According to LAK on r²SCAN geometries, an O atom (neighbours Ga at 1.86 Å (which has 4 O), Ga at 1.94 Å (5 O), Zn at 2.05 Å (4 O), Zn at 2.17 Å (4 O); 2.48 Å from the defect) at an O vacancy holding one H (charge -1; as H on metal; the missing O was bonded to 3 Ga and 1 Zn; nearest metals Ga at 1.5 Å, Ga at 1.8 Å, Zn at 2.2 Å, Ga at 2.4 Å and Zn at 3.4 Å) in amorphous 1:4:1 indium-gallium-zinc oxide (remark: such values missed their lab check; a learned potential made the glass; it may ionize in a larger cell; metals trap two of the electrons, and in HSE06 such forms are almost never as stable as charge +1) has an oxygen-17 quadrupolar coupling C_Q of -3.01 MHz and a ηQ of 0.43.